substitutional Au at the Σ5(310)[001] symmetric tilt grain boundary in fcc Cu, 40-site bicrystal, 3.6 Å wide at its narrowest, GBs every 12 Å, one Au atom per 0.20 nm² of GB, strained along the GB normal at 0 K with lateral lattice constants fixed, ε = 0 at the pristine bicrystal length, positive = tensile
functional: r2SCAN
normal stress σ at a strain of 0%: -1.3 GPa
normal stress σ at a strain of 3%: 4.1 GPa
normal stress σ at a strain of 6%: 8.4 GPa
normal stress σ at a strain of 9%: 11.8 GPa
normal stress σ at a strain of 12%: 13.9 GPa
normal stress σ at a strain of 15%: 15.7 GPa